{"compound": "monoclinic LiCaB₉", "space_group": "No. 12", "method": "r²SCAN", "volume [Å³/atom]": 10}